Calculations on TiPdAuGa (space group F-43m) with DFT-r2SCAN yield a real relative permittivity (n² − k²) at 633 nm of 8.4 and an imaginary part of the dielectric constant at a wavelength of 633 nm of 13.
Calculations on LaMgNiGe2 (space group P4/nmm, no. 129) with DFT-r2SCAN yield a real relative permittivity (n² − k²) at 633 nm of 4.3 and an imaginary part of the dielectric constant at a wavelength of 633 nm of 20.
With DFT-r2SCAN, we obtain for ZrNiPt (space group Cmcm) a real relative permittivity (n² − k²) at 633 nm of -2.0 and an imaginary part of the dielectric constant at a wavelength of 633 nm of 28.
With DFT-r2SCAN, we obtain for CrZn4 (space group I4/m) a real relative permittivity (n² − k²) at 633 nm of -7.2 and an imaginary part of the dielectric constant at a wavelength of 633 nm of 21.
With DFT-r2SCAN, we obtain for Fe2NiRh (space group I4/mmm, no. 139) a real relative permittivity (n² − k²) at 633 nm of 1.1 and an imaginary part of the dielectric constant at a wavelength of 633 nm of 26.
Calculations on ScPtAl4Ge2 (space group R-3m, no. 166) with DFT-r2SCAN yield a real relative permittivity (n² − k²) at 633 nm of 12 and an imaginary part of the dielectric constant at a wavelength of 633 nm of 26.
Calculations on Mn4Ni2GeSi (space group P-4m2, no. 115) with DFT-r2SCAN yield a real relative permittivity (n² − k²) at 633 nm of 2.4 and an imaginary part of the dielectric constant at a wavelength of 633 nm of 22.
Calculations on V2CS2 (space group R-3m) with r2SCAN+rVV10 yield a real relative permittivity (n² − k²) at 633 nm of 14 and an imaginary part of the dielectric constant at a wavelength of 633 nm of 18.
Calculations on Sc5Rh6In (space group Immm, no. 71) with DFT-r2SCAN yield a real relative permittivity (n² − k²) at 633 nm of -4.6 and an imaginary part of the dielectric constant at a wavelength of 633 nm of 12.
With DFT-r2SCAN, we obtain for CaRh2Sb2 (space group C2/m, no. 12) a real relative permittivity (n² − k²) at 633 nm of 1.9 and an imaginary part of the dielectric constant at a wavelength of 633 nm of 17.
Calculations on SrIrSiN (space group P4/nmm, no. 129) with DFT-r2SCAN yield a real relative permittivity (n² − k²) at 633 nm of 5.1 and an imaginary part of the dielectric constant at a wavelength of 633 nm of 9.1.
With DFT-r2SCAN, we obtain for V4W4Cr (space group I4/mmm, no. 139) a real relative permittivity (n² − k²) at 633 nm of -0.19 and an imaginary part of the dielectric constant at a wavelength of 633 nm of 26.
Calculations on Co2InGa (space group P4/mmm, no. 123) with DFT-r2SCAN yield a real relative permittivity (n² − k²) at 633 nm of 0.86 and an imaginary part of the dielectric constant at a wavelength of 633 nm of 16.
With DFT-r2SCAN, we obtain for WCrAl2 (space group P4mm, no. 99) a real relative permittivity (n² − k²) at 633 nm of 23 and an imaginary part of the dielectric constant at a wavelength of 633 nm of 15.
Calculations on Hf4Ru5Al (space group P4/mmm, no. 123) with DFT-r2SCAN yield a real relative permittivity (n² − k²) at 633 nm of 7.7 and an imaginary part of the dielectric constant at a wavelength of 633 nm of 21.
Calculations on YMgZn (space group P-62m, no. 189) with DFT-r2SCAN yield a real relative permittivity (n² − k²) at 633 nm of -14 and an imaginary part of the dielectric constant at a wavelength of 633 nm of 18.
Calculations on ZrZn2 (space group P6/mmm) with DFT-r2SCAN yield a real relative permittivity (n² − k²) at 633 nm of 0.08 and an imaginary part of the dielectric constant at a wavelength of 633 nm of 14.
With DFT-r2SCAN, we obtain for SrMg3Ga2 (space group Immm, no. 71) a real relative permittivity (n² − k²) at 633 nm of -1.9 and an imaginary part of the dielectric constant at a wavelength of 633 nm of 28.
Calculations on La2Rh4ZnSi3 (space group P-4m2, no. 115) with DFT-r2SCAN yield a real relative permittivity (n² − k²) at 633 nm of -1.3 and an imaginary part of the dielectric constant at a wavelength of 633 nm of 16.
Calculations on WCoNi2 (space group I-4m2, no. 119) with DFT-r2SCAN yield a real relative permittivity (n² − k²) at 633 nm of 16 and an imaginary part of the dielectric constant at a wavelength of 633 nm of 36.
Calculations on Pd4InSn12 (space group Im-3, no. 204) with DFT-r2SCAN yield a real relative permittivity (n² − k²) at 633 nm of -16 and an imaginary part of the dielectric constant at a wavelength of 633 nm of 26.
Calculations on ZrRhIrAl (space group F-43m, no. 216) with DFT-r2SCAN yield a real relative permittivity (n² − k²) at 633 nm of 3.7 and an imaginary part of the dielectric constant at a wavelength of 633 nm of 20.
With DFT-r2SCAN, we obtain for TaFeNiPt (space group Pmmm, no. 47) a real relative permittivity (n² − k²) at 633 nm of 2.6 and an imaginary part of the dielectric constant at a wavelength of 633 nm of 33.
Calculations on Ti2Ge (space group I4/mcm, no. 140) with DFT-r2SCAN yield a real relative permittivity (n² − k²) at 633 nm of 2.2 and an imaginary part of the dielectric constant at a wavelength of 633 nm of 23.